Computed values

According to r2SCAN+rVV10, polar orthorhombic (Pca21) ZrO2 with Mg on 3.12% of the cation sites and compensating vacancies on 1.56% of the O sites ((001) thin film under -2% biaxial strain, one quasirandom Zr31MgO63 supercell) (remark: not checked against measurements) has a mean static permittivity (at fixed strain) of 23.6, a static permittivity normal to the film (at fixed strain) of 27.2, a mean optical permittivity of 4.99, a static permittivity along the long axis a (at fixed strain) of 19.8, a static permittivity along b (at fixed strain) of 23.8 and a static permittivity along the polar axis c (at fixed strain) of 27.2.
At the r2SCAN level, o-ZrO2 (Pca2₁, polar) with 4.69% of O sites vacant and uncompensated (supercell of Zr32O61, σij = 0 for all components) (remark: not checked against measurements) shows a mean static permittivity (at fixed strain) of 25.7, a mean optical permittivity of 5.73, a static permittivity along the long axis a (at fixed strain) of 22.5, a static permittivity along b (at fixed strain) of 27.5 and a static permittivity along the polar axis c (at fixed strain) of 27.2.
At the PBEsol level, polar orthorhombic (Pca21) ZrO2 with La on 6.25% of the cation sites and compensating vacancies on 1.56% of the O sites ((001) film at +1% biaxial strain, one quasi-random Zr30La2O63 cell) (remark: not checked against measurements) shows a mean static permittivity (at fixed strain) of 28.7, a static permittivity normal to the film (at fixed strain) of 30.5, a mean optical permittivity of 5.46, a static permittivity along the long axis a (at fixed strain) of 24.3, a static permittivity along b (at fixed strain) of 31.2 and a static permittivity along the polar axis c (at fixed strain) of 30.5.
At the r2SCAN+rVV10 with PBEsol's Born charges and ε∞ level, Ruddlesden-Popper Sr2TiO4 with 2 Sr replaced by La and 2 Ti replaced by Sc per 4 formula units (lowest arrangement found, stress-free, space group Pc, the ideal Ruddlesden-Popper cell's axes a ≤ b, single domain at 0 K and fixed strain) (remark: this method missed its lab check) shows a mean static permittivity of 25.8, a static permittivity along a of 28.9, a static permittivity along b of 28.9 and a static permittivity along c of 19.6.
At the r2SCAN+rVV10 level, O-deficient, Ba-doped monoclinic Hf0.5Zr0.5O2 (P21/c), 3.12% of cation sites holding Ba and 1.56% of O sites empty for charge neutrality (on a (001) polar-phase template at +1% epitaxial strain, in its own energetically favored orientation, one Zr16Hf15BaO63 quasirandom configuration) (remark: not checked against measurements) shows a mean static permittivity (at fixed strain) of 19.6, a static permittivity normal to the film (at fixed strain, with its long axis along the film's normal and its twofold axis in the film's plane) of 16.4, a mean optical permittivity of 4.75, a lowest principal static permittivity (at fixed strain) of 16.0, a middle principal static permittivity (at fixed strain) of 21.3 and a highest principal static permittivity (at fixed strain) of 21.5.
According to r2SCAN+rVV10, polar orthorhombic (Pca21) ZrO2 ((001) film at -2% biaxial strain) (remark: not checked against measurements) has a mean static permittivity (at fixed strain) of 23.4, a static permittivity normal to the film (at fixed strain) of 25.7, a mean optical permittivity of 5.07, a static permittivity along the long axis a (at fixed strain) of 20.1, a static permittivity along b (at fixed strain) of 24.3 and a static permittivity along the polar axis c (at fixed strain) of 25.7.
At the r2SCAN level, polar orthorhombic (Pca21) ZrO2 with Ca on 3.12% of the cation sites and compensating vacancies on 1.56% of the O sites ((111) film at +1% biaxial strain, one quasi-random Zr31CaO63 cell) (remark: not checked against measurements) shows a mean static permittivity (at fixed strain) of 27.1, a static permittivity normal to the film (at fixed strain) of 26.9, a mean optical permittivity of 4.96, a static permittivity along the long axis a (at fixed strain) of 22.4, a static permittivity along b (at fixed strain) of 28.8 and a static permittivity along the polar axis c (at fixed strain) of 30.0.
According to r2SCAN+rVV10, monoclinic (P21/c) Hf0.5Zr0.5O2 with Be on 6.25% of the cation sites and compensating vacancies on 3.12% of the O sites (stress-free, one quasi-random Hf15Zr15Be2O62 cell) has a mean static permittivity (at fixed strain) of 17.0, a lowest principal static permittivity (at fixed strain) of 14.6, a middle principal static permittivity (at fixed strain) of 17.6 and a highest principal static permittivity (at fixed strain) of 18.8.
At the PBEsol level, O-deficient, Sr-doped monoclinic HfO2 (P21/c), 3.12% of cation sites holding Sr and 1.56% of O sites empty for charge neutrality (on a (001) polar-phase template at -1% epitaxial strain, in its own energetically favored orientation, one Hf31SrO63 quasirandom configuration) (remark: not checked against measurements) shows a mean static permittivity (at fixed strain) of 17.9, a static permittivity normal to the film (at fixed strain, with its long axis along the film's normal and its twofold axis in the film's plane) of 15.3, a mean optical permittivity of 4.93, a lowest principal static permittivity (at fixed strain) of 15.0, a middle principal static permittivity (at fixed strain) of 19.0 and a highest principal static permittivity (at fixed strain) of 19.6.
According to LDA, HfO2 with the monoclinic P21/c structure and 6.25% cationic substitution by Ti (on a (001) polar-phase template at 0% epitaxial strain, in its own energetically favored orientation, one Hf30Ti2O64 quasirandom configuration) (remark: not checked against measurements) has a mean static permittivity (at fixed strain) of 18.6, a static permittivity normal to the film (at fixed strain, with its long axis along the film's normal and its twofold axis in the film's plane) of 15.1, a mean optical permittivity of 5.16, a lowest principal static permittivity (at fixed strain) of 14.8, a middle principal static permittivity (at fixed strain) of 19.9 and a highest principal static permittivity (at fixed strain) of 21.0.
At the PBEsol level, rutile-type TiO2 ((100) film at 0% biaxial strain, space group I212121, the ideal rutile cell's axes, single domain at 0 K and fixed strain) (remark: the same calculation in r2SCAN+rVV10 missed its lab check; its symmetry isn't settled; undoped rutile TiO2 comes out much too soft) shows a mean static permittivity of 498, a static permittivity normal to the film of 294, a static permittivity along a of 294, a static permittivity along b of 298 and a static permittivity along c of 900.
At the HSE06 level, monoclinic (P21/c) Hf0.5Zr0.5O2 with Yb on 12.5% of the cation sites and compensating vacancies on 3.12% of the O sites (stress-free, one quasi-random Hf14Zr14Yb4O62 cell) shows a mean static permittivity (at fixed strain) of 17.3, a lowest principal static permittivity (at fixed strain) of 14.9, a middle principal static permittivity (at fixed strain) of 17.7 and a highest principal static permittivity (at fixed strain) of 19.2.
At the r2SCAN+rVV10 level, polar orthorhombic (Pca21) HfO2 with Nd on 6.25% of the cation sites and compensating vacancies on 1.56% of the O sites ((111) thin film under 0% biaxial strain, one quasirandom Hf30Nd2O63 supercell) (remark: not checked against measurements) shows a mean static permittivity (at fixed strain) of 21.7, a static permittivity normal to the film (at fixed strain) of 21.6, a mean optical permittivity of 4.70, a static permittivity along the long axis a (at fixed strain) of 19.2, a static permittivity along b (at fixed strain) of 22.9 and a static permittivity along the polar axis c (at fixed strain) of 22.8.
According to PBEsol, polar o-HfO2 co-doped with cation-site V (6.25%) and anion-site N (3.12%) (zero pressure, one Hf30V2O62N2 SQS) has a mean static permittivity (at fixed strain) of 24.9, a static permittivity along the long axis a (at fixed strain) of 22.0, a static permittivity along b (at fixed strain) of 26.6 and a static permittivity along the polar axis c (at fixed strain) of 26.1.
At the r2SCAN level, Nd-doped tetragonal (P42/nmc) Hf0.5Zr0.5O2 with Nd on 18.8% of cation sites and compensating vacancies on 4.69% of O sites (zero pressure, one Hf13Zr13Nd6O61 SQS) (remark: the same calculation in r2SCAN+rVV10 missed its lab check; the tetragonal cell is distorted, and is tetragonal only on average; the cell is held, and may deform if free; nearer to cubic than to tetragonal) shows a mean static permittivity (at fixed strain) of 30.7, a lowest principal static permittivity (at fixed strain) of 27.4, a middle principal static permittivity (at fixed strain) of 31.0 and a highest principal static permittivity (at fixed strain) of 33.6.
According to r2SCAN, tetragonal (P42/nmc) Hf0.5Zr0.5O2 with La on 12.5% of the cation sites and compensating vacancies on 3.12% of the O sites (clamped to the polar phase's (111) plane at 0% biaxial strain, in its own lowest orientation, one quasi-random Hf14Zr14La4O62 cell) (remark: the same calculation in r2SCAN+rVV10 missed its lab check; the tetragonal cell is distorted, and is tetragonal only on average) has a mean static permittivity (at fixed strain) of 33.8, a static permittivity normal to the film (at fixed strain, with its fourfold axis at about 55° to the film's normal) of 29.3, a lowest principal static permittivity (at fixed strain) of 27.5, a middle principal static permittivity (at fixed strain) of 32.6 and a highest principal static permittivity (at fixed strain) of 41.2.
According to HSE06, tetragonal (P42/nmc) Hf0.5Zr0.5O2 with S on 3.12% of the anion sites (stress-free, one quasi-random Hf16Zr16O62S2 cell) (remark: the same calculation in r2SCAN+rVV10 missed its lab check; the tetragonal cell is distorted, and is tetragonal only on average; the cell is held, and may deform if free; functionals disagree widely) has a mean static permittivity (at fixed strain) of 29.8, a lowest principal static permittivity (at fixed strain) of 19.3, a middle principal static permittivity (at fixed strain) of 33.8 and a highest principal static permittivity (at fixed strain) of 36.3.
According to PBEsol, the perovskite modification of SrHfO3 ((110)-oriented film under -2% biaxial strain, Pnma phase, pseudocubic axes with a ≤ b, single domain, constant strain, T = 0 K) (remark: not checked against measurements) has a mean static permittivity of 25.7, a static permittivity normal to the film of 29.8, a static permittivity along a of 27.0, a static permittivity along b of 27.0 and a static permittivity along c of 23.1.
According to r2SCAN, tetragonal (P42/nmc) Hf0.5Zr0.5O2 with La on 6.25% of the cation sites, Ge on 3.12% of the cation sites and compensating vacancies on 1.56% of the O sites (stress-free, one quasi-random Zr15Hf14La2GeO63 cell) (remark: the same calculation in r2SCAN+rVV10 missed its lab check) has a mean static permittivity (at fixed strain) of 46.0, a lowest principal static permittivity (at fixed strain) of 21.8, a middle principal static permittivity (at fixed strain) of 49.2 and a highest principal static permittivity (at fixed strain) of 67.0.
At the r2SCAN+rVV10 level, polar orthorhombic (Pca21) ZrO2 with Sr on 3.12% of the cation sites and compensating vacancies on 1.56% of the O sites ((001) film at +1% biaxial strain, one quasi-random Zr31SrO63 cell) (remark: not checked against measurements) shows a mean static permittivity (at fixed strain) of 26.3, a static permittivity normal to the film (at fixed strain) of 28.5, a mean optical permittivity of 4.99, a static permittivity along the long axis a (at fixed strain) of 22.3, a static permittivity along b (at fixed strain) of 28.2 and a static permittivity along the polar axis c (at fixed strain) of 28.5.
At the LDA level, an anatase TiO2 supercell of 8 formula units with 1 La and 1 P substituting for Ti (lowest-energy configuration in the search, zero-stress geometry, symmetry P1, a ≤ b along the parent anatase axes, single-domain crystal at constant strain, 0 K) (remark: the same calculation in r2SCAN+rVV10 missed its lab check; the anatase cell is probably only metastable; the anatase cell is partly reconstructed) shows a mean static permittivity of 25.6, a static permittivity along a of 31.2, a static permittivity along b of 26.0 and a static permittivity along c of 19.7.
According to PBEsol, polar orthorhombic (Pca21) ZrO2 with Ba on 6.25% of the cation sites and compensating vacancies on 3.12% of the O sites ((001) film at -2% biaxial strain, one quasi-random Zr30Ba2O62 cell) (remark: not checked against measurements) has a mean static permittivity (at fixed strain) of 25.4, a static permittivity normal to the film (at fixed strain) of 29.3, a mean optical permittivity of 5.46, a static permittivity along the long axis a (at fixed strain) of 21.9, a static permittivity along b (at fixed strain) of 24.9 and a static permittivity along the polar axis c (at fixed strain) of 29.3.
At the r2SCAN+rVV10 level, HfO2 (polar orthorhombic, Pca2_1) co-doped with La on 12.5% and Ce on 6.25% of cation sites, with charge-compensating vacancies on 3.12% of the O sublattice (zero pressure, one Hf26La4Ce2O62 SQS) (remark: the polar phase is strongly distorted) shows a mean static permittivity (at fixed strain) of 24.8, a static permittivity along the long axis a (at fixed strain) of 22.2, a static permittivity along b (at fixed strain) of 25.6 and a static permittivity along the polar axis c (at fixed strain) of 26.6.
At the LDA level, polar orthorhombic (Pca21) ZrO2 with Ge on 6.25% of the cation sites and uncompensated vacancies on 3.12% of the O sites (stress-free, one quasi-random Zr30Ge2O62 cell) (remark: not checked against measurements) shows a mean static permittivity (at fixed strain) of 30.0, a mean optical permittivity of 5.60, a static permittivity along the long axis a (at fixed strain) of 32.7, a static permittivity along b (at fixed strain) of 26.9 and a static permittivity along the polar axis c (at fixed strain) of 30.5.